DFT results

compound  symmetry  functional  average nearest-neighbor distance at the 4-coordinate Au site [Å]
Au2CaSiSTe3  Cm  r2SCAN  2.740
Sr2Au2HfSe5  C2/m  PBEsol  2.579
GaAuMgSe3  Cm  r2SCAN  2.655